{"compound": "β-Ga2O3 (C2/m) with substitutional F_O at a concentration of 1.6×10²¹ cm⁻³ (2.78% of O sites)", "system": "periodic array of neutral dopants, site beside 3 Ga (1 of them tetrahedral), at the undoped r2SCAN lattice, site symmetry m", "method": "DFT-r2SCAN", "remark": "not checked against measurements; another form is close in energy, and other methods may prefer it", "lattice strain along a if the cell were freed [%]": 0.325, "lattice strain along b if the cell were freed [%]": 0.416, "lattice strain normal to a and b if the cell were freed [%]": 0.460, "ratio of linear lattice strain to dopant concentration, ε/N [Å^3]": 2.52, "calculated ΔEg from dopant-induced strain only [eV]": -0.096}
{"compound": "β-Ga2O3 (space group C2/m) doped with 6.3×10²⁰ cm⁻³ Ge substituting for 1.67% of the Ga", "system": "periodic array of neutral dopants, site beside 4 O, at the undoped r2SCAN lattice, site symmetry m", "method": "DFT-r2SCAN", "remark": "not checked against measurements; another form is close in energy, and other methods may prefer it", "lattice strain along a if the cell were freed [%]": 0.202, "lattice strain along b if the cell were freed [%]": 0.070, "lattice strain normal to a and b if the cell were freed [%]": 0.089, "ratio of linear lattice strain to dopant concentration, ε/N [Å^3]": 1.90, "calculated ΔEg from dopant-induced strain only [eV]": -0.029}
{"compound": "β-Ga2O3 (C2/m) with substitutional Sc_Ga at a concentration of 1.6×10²¹ cm⁻³ (4.17% of Ga sites)", "system": "periodic array of neutral dopants, site beside 6 O, at the undoped r2SCAN lattice, site symmetry m", "method": "DFT-r2SCAN", "remark": "not checked against measurements", "lattice strain along a if the cell were freed [%]": 0.424, "lattice strain along b if the cell were freed [%]": 0.367, "lattice strain normal to a and b if the cell were freed [%]": 0.214, "ratio of linear lattice strain to dopant concentration, ε/N [Å^3]": 2.11, "calculated ΔEg from dopant-induced strain only [eV]": -0.079}
{"compound": "β-Ga2O3 (space group C2/m) doped with 9.5×10²⁰ cm⁻³ F substituting for 1.67% of the O", "system": "periodic array of neutral dopants, site beside 3 Ga (1 of them tetrahedral), at the undoped r2SCAN lattice, site symmetry m", "method": "DFT-r2SCAN", "remark": "not checked against measurements; another form is close in energy, and other methods may prefer it", "lattice strain along a if the cell were freed [%]": 0.171, "lattice strain along b if the cell were freed [%]": 0.272, "lattice strain normal to a and b if the cell were freed [%]": 0.290, "ratio of linear lattice strain to dopant concentration, ε/N [Å^3]": 2.57, "calculated ΔEg from dopant-induced strain only [eV]": -0.059}
{"compound": "β-Ga2O3 (space group C2/m) doped with 9.5×10²⁰ cm⁻³ H substituting for 1.67% of the O", "system": "periodic array of neutral dopants, site beside 3 Ga (1 of them tetrahedral), at the undoped r2SCAN lattice, site symmetry m", "method": "DFT-r2SCAN", "remark": "not checked against measurements; another form is close in energy, and other methods may prefer it", "lattice strain along a if the cell were freed [%]": 0.097, "lattice strain along b if the cell were freed [%]": 0.291, "lattice strain normal to a and b if the cell were freed [%]": 0.224, "ratio of linear lattice strain to dopant concentration, ε/N [Å^3]": 2.14, "calculated ΔEg from dopant-induced strain only [eV]": -0.048}